When the Mn-Fe-Al compound Mn<sub>2</sub>Fe<sub>3</sub>Al<sub>4</sub> (I4/mmm) is calculated with DFT (r2SCAN), the mean atomic volume is 12.9 Å3/atom. We ran hybrid DFT (HSE06) on CuAl<sub>5</sub>S<sub>8</sub> thiospinel and found that its calculated VBM–CBM gap is 2.48 eV. When CaGa<sub>4</sub>O<sub>7</sub> (calcium gallium oxide) (C2/c) is calculated with r2SCAN with the gap of HSE06, with independent particles, the highest principal refractive index n<sub>max</sub> (450 nm) is 1.78. We ran G₀W₀@r2SCAN on ZrRh2Au (P4/mmm) and found that its τ<sub>e</sub> at 2 eV (G₀W₀) is 13.3 fs, its electron λ<sub>inel</sub> (2 eV, G₀W₀) is 3.0 nm, its electron λ<sub>inel</sub> (5 eV, G₀W₀) is 1.4 nm, its quasihole lifetime at 2 eV from one-shot GW is 4.5 fs and its inelastic scattering length of holes at 2 eV in the G0W0 approximation is 1.3 nm. When Mn<sub>2</sub>SiB<sub>2</sub> (Cmmm) is calculated with DFT (r2SCAN), the G is 128 GPa and the Young's modulus E is 310 GPa. We ran derived from AMSET without the carriers' screening of phonons (r2SCAN's bands fitted to HSE06's, with spin-orbit coupling), and from the phonons' Boltzmann equation (r2SCAN) on AgZn<sub>2</sub>InS<sub>4</sub> (silver zinc indium sulfide) (I-42m) and found that its dimensionless figure of merit at 900 K, optimized over hole concentration, with the phonon thermal conductivity scaled from 300 K is 0.857. When MgCd<sub>2</sub>S<sub>3</sub> (magnesium cadmium sulfide) (Cmc2<sub>1</sub>) is calculated with r2SCAN, at 0 K, by one route, the P<sub>s</sub> is 53.3 μC cm⁻². When MgHgSe<sub>2</sub> (magnesium mercury selenide) (Pmn2<sub>1</sub>) is calculated with DFT (r2SCAN), the bulk elastic modulus is 49 GPa.